First-principles data

Crystal; Space group; Case; Functional; γ_surf [J m-2]
BiSbTe4; No. 156; (0001) slab; DFT (r2SCAN); 0.04